optB86b-vdW on r2SCAN geometries gives gold impurity atoms dissolved in NbSi₂ (P6₂22, no. 180) (chemical potentials bounded by the elemental phases or spontaneous vacancy formation, competing compounds not considered) (remark: not checked against measurements) a Q_int (equilibrium, Nb-rich, from the most stable site) of 4.21 eV and a Q_int (equilibrium, Si-rich, from the most stable site) of 3.41 eV.